1. Sn₂GeSi₉ (space group P3m1, #156): PBEsol energy of formation 0.11 eV per atom
2. LiTiRuP (space group F-43m): AM05 hole mass (harmonic mean over directions) 0.811 m_e
3. ordered In₀.₈Ga₀.₂Sb₀.₆As₀.₄ (space group R3m, #160): optB86b-vdW density of states within about 0.2 eV of the Fermi level 0.043 states/eV per atom
4. BaCrF₆ (space group R3̄m, #166), pressure: 4 GPa: SOGGA11 net moment 0.25 μB per atom
5. ordered SnSe₁.₅S₀.₅ (space group C2, #5): PBEsol theoretical band gap 1.12 eV
6. Cu₃Ir₄Si₂ (space group P3̄m1, #164): PBEsol elastic constant C33 396.6 GPa, elastic constant C44 101.2 GPa, Poisson's ratio (Hill average) 0.333, longitudinal speed of sound in a polycrystal 5.185 km/s, transverse speed of sound in a polycrystal 2.592 km/s, elastic Debye temperature 372.1 K
7. Sc₂AlN₃ (space group Pmmn, #59): HSE06 (remark: doubtful: it includes the strain energy of another functional's geometry) energy of formation -1.80 eV per atom
8. MoSnO₂ (space group C2/m, #12): rVV10 bulk modulus 94 GPa
9. LaPdGaAl (space group R3m, #160): PET-OMAD-S (machine-learned potential) elastic constant C44 35.16 GPa, Poisson's ratio (Hill average) 0.339, longitudinal speed of sound in a polycrystal 4.228 km/s, transverse speed of sound in a polycrystal 2.088 km/s, elastic Debye temperature 253.1 K
10. NaMnSb (space group P4/nmm, #129), uniaxial [100] strain of -1.5%: HSE06 lattice constant c 7.239 Å, density 4.100 g/cm³, mean distance to the nearest neighbour 2.924 Å, shortest distance from Mn to its first shell of neighbours 2.818 Å, longest distance from Mn to its first shell of neighbours 2.835 Å, mean transverse strain 0.309 % [experiment: unstrained NaMnSb (Cu2Sb type, P4/nmm): density = 4.39 g/cm³ (measured density); unstrained NaMnSb (P4/nmm): a = 4.478, c = 7.555 Å (neutron powder diffraction)]
11. NaPbSeCl (space group R3m): PET-OMat-S (machine-learned potential) energy of formation -1.18 eV per atom
12. B19 VPt: SCAN (remark: doubtful: it includes the strain energy of another functional's geometry) energy of formation -0.77 eV per atom